Computed values

compound & space group & case & functional & remark & result \\
\hline
BaZnOTe & R3m, no. 160 & - & DD-r2SCANH with spin-orbit coupling & - & calculated bandgap 3.1 eV \\
Hg2(CN2)Cl2 & P21/c, no. 14 & - & r2SCAN, of the electrons alone, at long wavelengths & - & RI 2.041; birefringence 0.268 \\
Sc2WO6 & P-31m, no. 162 & - & r2SCAN meta-GGA & - & ε_elec from r2SCAN 5.67 \\
BiSbTe & P4/nmm & - & a learned potential, which relaxed it where DFT didn't & - & average atomic volume at the MLIP-relaxed geometry 30.01 Å³ per atom; ΔEf (MLIP-only relaxation) 0.055 eV per atom; energy relative to competing phases after MLIP-only relaxation 166 meV/atom \\
YBiTe & P4/nmm, no. 129 & - & DFT (PBEsol) & - & volume 29 Å³ per atom \\
Na3Ir4As4 & I-43m, no. 217 & - & phonons alone in r2SCAN, at 300 K & - & electron MFP at 300 K from r²SCAN 5.1 nm \\
SiSe & Cmcm, no. 63 & - & vdW-DF-cx & - & formation energy per atom -0.3 eV per atom \\
Tl5Se2Cl & I4/mcm, no. 140 & - & r2SCAN+rVV10 & - & maximum eigenvalue of the hole effective-mass tensor 0.32 m₀; VB1–VB2 splitting at the VBM 0.32 eV; minimum CB to CB+1 separation ΔE_min around the CBM 0.49 eV; closest approach in energy of the top valence band to the next lower band around the VBM 0.27 eV; mean effective mass m* of the heavier charge carrier 0.27 m₀ \\
K3Tl3As2 & R32, no. 155 & - & r2SCAN+rVV10 & - & mass per unit volume 4.92 g/cc; energy relative to the most stable decomposition products 111 meV/atom; cohesive energy per atom 2.25 eV per atom \\
ZrNb2O6F2 & Cm, no. 8 & - & r2SCAN+rVV10 & - & formation energy per atom -3.2 eV per atom \\
La5B2O2N4 & C2/m, no. 12 & - & r2SCAN+rVV10 & - & ħω_p (max) 3.54 eV; plasma frequency anisotropy ωp,max/ωp,mid 1.4 \\
Lu4ReTe2 & R-3m, no. 166 & - & r2SCAN+rVV10, from the Fermi surface & - & mean free-carrier plasma frequency ωpl 2.60 eV \\
Li2AgGe & R-3m, no. 166 & - & r2SCAN+rVV10 & - & mass per unit volume 5.38 g/cc; energy relative to the most stable decomposition products -30 meV/atom; cohesive energy per atom 2.93 eV per atom; electronic density of states at the Fermi level N(EF) 0.14 per eV per atom \\
La2Au2In & P4/mbm, no. 127 & - & r2SCAN meta-GGA & - & volume 27 Å³ per atom \\
Sr2Ti2O5 & P4/mmm, no. 123 & - & r2SCAN meta-GGA & - & mass per unit volume 4.90 g/cc; energy relative to the most stable decomposition products 33 meV/atom; cohesive energy per atom 6.22 eV per atom; electronic density of states at the Fermi level N(EF) 0.27 per eV per atom \\
BaBiI & I4/mmm, no. 139 & - & r2SCAN+rVV10 & - & formation energy per atom -1.5 eV per atom \\
LaH2Se2Cl & P21/m, no. 11 & - & r2SCAN meta-GGA & - & volume 22 Å³ per atom \\
Ba2CaNbO5(OH) & Cm, no. 8 & - & r2SCAN meta-GGA & - & ε_elec from r2SCAN 3.92 \\
AgSc(CO3)2 & R-3, no. 148 & - & r2SCAN+D4 & - & formation energy per atom -1.9 eV per atom \\
K3VO4 & I-42m, no. 121 & - & r2SCAN meta-GGA & without LO-TO splitting & maximum zone-center phonon frequency (no LO-TO splitting) 828 cm⁻¹ \\
TaFeP & F-43m, no. 216 & - & r2SCAN, from the elastic constants & - & longitudinal elastic wave velocity of the polycrystalline aggregate 6.10 km s⁻¹; vt (polycrystal) 3.36 km s⁻¹; Debye characteristic temperature from elastic data 462 K \\
MgGeN2 & I-42d, no. 122 & temperature: 300 & Boltzmann equation in PET-OMAD (on a structure that the potential relaxed and DFT didn't) & - & mean LTC at 300 K (phonon Boltzmann equation, machine-learned force field) 59.30 W/mK; maximum directional lattice thermal conductivity κ_lat at T = 300 K (BTE with MLIP force constants) 59.50 W/mK; LTC in the most thermally resistive direction at 300 K from the phonon Boltzmann equation with MLIP force constants 59.2 W/mK; κL anisotropy (max/min) at 300 K from the phonon BTE with an ML potential 1.01; directionally averaged lattice thermal conductivity κL of the isotopically pure crystal at 300 K from the phonon BTE with an ML potential 65.60 W/mK; phonon ⟨Γ/ω⟩ at 300 K (MLIP, BTE) 0.4 % \\
BiSBr & P3m1 & - & r2SCAN+D4 & - & closest approach in energy of the top valence band to the next lower band around the VBM 0.85 eV; hole effective mass in the lightest direction 1.17 m₀; maximum eigenvalue of the hole effective-mass tensor 1.80 m₀; VB1–VB2 splitting at the VBM 1.19 eV; avg. intralayer hole eff. mass 1.17 m₀ \\
GaTeCl & Pnnm, no. 58 & - & HSE06 hybrid DFT & - & calculated bandgap 3.1 eV \\
Ca2NiIrN2 & I4/mmm, no. 139 & - & r2SCAN+rVV10 & - & formation energy per atom -0.8 eV per atom \\
SnSb2SeS4 & C2/m, no. 12 & nonmagnetic calculation & r2SCAN+rVV10 & - & formation energy per atom -0.4 eV per atom \\
SrCaAu2 & Fm-3m, no. 225 & - & r2SCAN meta-GGA & - & width of the energy window where the principal components of Re ε differ in sign 0.00 eV; CIELAB chroma 25; CIELAB L* 69; redness (a*) 21; yellowness (b*) 13; lowest plasma energy ħω_p over all polarisations 6.12 eV \\
Li5Pt2 & P4/mbm, no. 127 & - & DFT-LDA & - & total magnetic moment per atom 0.0 μ_B/atom \\
RbSnBr3 & Pmc21, no. 26 & - & HSE06 hybrid DFT & - & calculated bandgap 1.8 eV \\
ZrTiTlC & P-3m1 & - & anisotropic Eliashberg theory in PBEsol & - & superconducting transition temperature from anisotropic Eliashberg theory 0.0 K \\
HfGeTe3Se & P21/m, no. 11 & - & r2SCAN meta-GGA & - & volume 31 Å³ per atom \\
Cs2ThO3 & C2/m, no. 12 & temperature: 300 & r2SCAN meta-GGA & - & relative weight of four-phonon processes in the scattering of heat-conducting phonons at 300 K (r2SCAN Boltzmann transport) 15 %; phonon mean-free-path at a normalised accumulated thermal conductivity of 0.5 at 300 K (Peierls–Boltzmann equation, r²SCAN) 2.7 nm \\